DFT results

Calculations on KNbCl6 [No. 119] with PET-MAD-S 1.6 (machine-learned potential) (remark: doubtful: it includes the strain energy of another functional's geometry) yield an energy difference ΔE with respect to the P21 phase of 8.05 meV/atom.
With r2SCAN+SOC, we obtain for 2H-Si0.5Ge0.5 (remark: doubtful: it includes the strain energy of another functional's geometry) an energy difference ΔE with respect to the P21 phase of 17.00 meV/atom.